Calculated properties

- Si-O bond breaking in SiH(CH3)2-OSiH3 by acid hydrolysis with aqueous H3O⁺, as a cluster model of a silylated oxide or low-k film, 3 further explicit waters, etchant at 1 mol/L, associative path: ωB97M-V/SMD//B3LYP-D4 (remark: this method missed its lab check; probably too high, as the hydronium must stay beside the bond) overall free-energy barrier ΔG‡ (25 °C, largest climb from the reactants or any earlier minimum) 84.1 kJ/mol, base-10 logarithm of the per-bond Eyring rate in s⁻¹ at 25 °C and an etchant concentration of 1 mol L⁻¹ -1.9, log k_2 (Eyring, per bond, k_2 in M⁻¹ s⁻¹, 25 °C, infinite dilution) -1.9
- a Si dangling bond (backed by two Si and one O) near the interface of Al2O3 on Si(001), 0.6 Å into the Si from interface 1, the upper (001) face of Si against Al2O3, total charge -1, reaction: Si-H → H in one of that atom's back bonds: HSE06 + transition-state theory with a kT/h prefactor (remark: one path at one site in one model; a carrier stays in the bands, so the reacting atoms have another charge; this method missed its lab check) log10 of the forward rate constant (s⁻¹) from the ZPE-corrected barrier at 125 °C -12.5, log10 of the forward rate constant (s⁻¹) from the ZPE-corrected barrier at 400 °C -1.9
- (101) surface of α-cristobalite SiO2 with 4.9 Q³ silanols per nm², reaction O-SnBr3* + NH3 → O-SnBr2(NH2)* + HBr (co-reactant's ligand exchange; following O-H* + SnBr4 → O-SnBr3* + HBr; the grafted Sn is bonded to one O of the surface), 1.63 nm² cell: rev-vdW-DF2//r2SCAN+rVV10 (remark: r2SCAN+rVV10 missed its lab check on barriers) energy barrier relative to the adsorbed reactants 1.39 eV, ΔE‡ relative to separated reactants 0.26 eV, ΔE‡_rev (adsorbed products → TS) 0.02 eV, overall barrier E_b (biggest climb from any state to a downstream state, up to and including desorption) 1.83 eV
- reactant complex of the gas-phase protolysis Sc(Me-amd)3 + H2O2 → Sc(Me-amd)2(OOH) + HMe-amd, singlet; HMe-amd: N,N'-dimethylacetamidine, Me-amd: N,N'-dimethylacetamidinate: r2SCAN-D4//ωB97X-D3(BJ) (remark: not checked against measurements) enthalpy change from the free reactants at 298 K -65.1 kJ/mol
- thermally activated (plasma-free) ALD of Ti5Si3 on Ti5Si3(0001) exposing both Si and Ti, half-cycles in the order TiF4, SiH4, doses: 10 Pa for 2 s then 100 Pa for 10 s, with 5 s purges: a mean-field microkinetic model on RPBE//rev-vdW-DF2 (worse than guessing on published processes) (remark: this model missed its lab check; some by-products' volatility is assumed) ALD window lower temperature limit, 50–400 °C scan 200 °C, atomic layer deposition window, upper temperature (scanned 50–400 °C) 200 °C
- clean rutile TiO2(110), ordered monolayer of the amine C6H7N (R-NH2 → RNH2*, R = phenyl), 3.49 molecules per nm², 2 per cell: BEEF-vdW on rev-vdW-DF2 geometries (remark: not checked against measurements; sensitive to the slab's thickness) reaction energy per molecule relative to the uncoated surface and gas-phase molecules (negative = favorable) -0.99 eV
- Sb on W's site in amorphous W2C, mean over sites: RPBE on r2SCAN geometries (remark: not checked against measurements; a learned potential made the glass; some hops differ from the host atom's; only 2 sites gave a value; sites were chosen for an easy hop of the host's atom) E_bind to an adjacent W vacancy (> 0 for attraction) 0.06 eV
- single adatom of N on a one-layer-thick MoTe2 sheet: r2SCAN+rVV10 (remark: the adatom is metastable, as it's lower once it enters or rearranges the surface) nearest-neighbor Mo distance at the lowest-energy site 2.09 angstrom, adsorption height at the most stable site, measured from the clean surface's topmost atom -1.79 angstrom, Bader charge at the most stable site -1.12 e, magnitude of the Hirshfeld atomic spin population N↑ − N↓ of the adatom at the minimum-energy site 0.57 Bohr magnetons
- the reaction Ir(CH2CHCHCH2)(Cp)* → Ir(CH2CHCCH2)(Cp)* + H* on Ir(111) precovered with 1.9 (Cp) per nm², 1.61 nm² cell: RPBE//rev-vdW-DF2 (remark: the layer has a lower arrangement that the search missed; the reactant is unbound in this method, so this means little) activation barrier relative to the adsorbed reactant 0.72 eV
- non-crystalline In–Ga–Zn oxide with [In]:[Ga]:[Zn] = 4:1:1, O atom (bonded to 4 In; 3.21 Å from the defect) at an O vacancy with one H 2.5 Å away (charge -1; as H on metal; the missing O was bonded to 4 In; the metals nearest to the vacant site are In at 1.9 Å, In at 2.0 Å, In at 2.0 Å, In at 2.4 Å and In at 3.7 Å): r²SCAN (remark: such values missed their lab check; a learned potential made the glass; the structure isn't a minimum in HSE06; it may ionize in a larger cell; metals trap two of the electrons, and in HSE06 such forms are almost never as stable as charge +1; includes a lasting rearrangement of the glass) ¹⁷O quadrupole coupling C_Q (eQV_zz/h) -2.37 MHz, asymmetry parameter η of the electric field gradient tensor 0.76
- a-GaZnO (Ga:Zn = 1:1), O atom (bonded to 2 Ga; 2.82 Å from the defect) at interstitial H (charge -1; as H on metal; nearest metals Zn at 1.6 Å, Zn at 1.8 Å, Ga at 3.1 Å, Ga at 3.1 Å and Zn at 3.3 Å): r²SCAN (remark: not checked against measurements; a learned potential made the glass; usually not the lowest form at this charge; without the cell's charged background, about 0.2 eV higher per unit of positive charge; with the core hole its sign may differ) O 1s binding energy shift in the initial-state approximation, relative to the O mean in the pristine film -0.81 eV, ΔE_B(O 1s, initial state) with respect to the same site in the defect-free cell 0.02 eV
- thermal-mode ALD of CoAl, step 1 CoH(PF3)4, step 2 Al(CH3)3, step 3 H2, on the CoAl(110) growth surface with both Al and Co in the terminating layer, doses: 10 Pa for 2 s then 100 Pa for 10 s then 100 Pa for 10 s, with 5 s purges: a mean-field microkinetic model on rev-vdW-DF2 (worse than guessing on published processes) (remark: this model missed its lab check; growth from the precursor alone may be false; no growth of CoAl, with solid C favoured; that may be false, as this functional puts deposition too far uphill) net Al growth per cycle at 300 °C 0.72 atoms/nm², net Co growth per cycle at 300 °C 0.023 atoms/nm²
- c-silicon, V_Si-Te_Si pair, charge 0, spin 1, about C3v symmetry, nucleus: Si with 4 Si at 2.36 to 2.37 Å, 3.97 Å from the atom with the most spin, mean of 6 alike: PBEsol on HSE06 geometries (remark: the ground state is unsure) local spin population from Voronoi analysis 0.032 electrons
- β-silicon nitride, V_N-C_N pair, on the N site with 3 Si neighbours at a mean 1.74 Å and the N site with 3 Si neighbours at a mean 1.74 Å, net spin 0 μB at charge -2 and 1 μB at charge -3: DD-r2SCAN (remark: the pair isn't bound at some charges) (2-/3-) defect level above the top of the valence band 6.17 eV, (2-/3-) defect level below the bottom of the conduction band 0.78 eV
- the aqueous cleavage of the In-O bond of In(OH)F(H2O)-OIn(OH)2(H2O) (a cluster model of In2O3) by acid hydrolysis with H3O⁺, 3 further explicit waters, etchant at 1 mol/L, hydrolysis: LC-ωPBE-D3(BJ)/SMD//B3LYP-D4 (remark: this method missed its lab check; the change with temperature is unreliable; the metal has fewer neighbors than in many solids, so may react far more easily than its film; the metal may hold too few waters; ωB97M-V's barriers on metals are below measured ones; forms with a further bridge, which can be much lower, were left out) base-10 logarithm of the per-bond Eyring rate in s⁻¹ at 80 °C and an etchant concentration of 1 mol L⁻¹ 7.0, base-10 logarithm of the per-bond Eyring rate in s⁻¹ at 160 °C and an etchant concentration of 1 mol L⁻¹ 8.0
- O vacancy plus H close to the interface between monoclinic-phase HfO2(001) and amorphous SiO2, 0.2 Å into the monoclinic HfO2 from interface 1: HISS (remark: one site in one model; the defect moves or rebonds away from this site; the passivant doesn't stay bonded at the defect; includes a wider rearrangement of the stack; its depth differs with its charge; not checked against measurements) passivation reaction energy (negative if exothermic) exchanging atoms with H2 molecules (Fermi level at mid-gap of monoclinic HfO2) -0.16 eV